Calculated properties

r2SCAN run on FeMnScSi2 (I-4m2, #119) finished: resistivity × MFP, worst axis = 21.4 ×10⁻¹⁶ Ω m², degree of transport spin polarisation = 56 %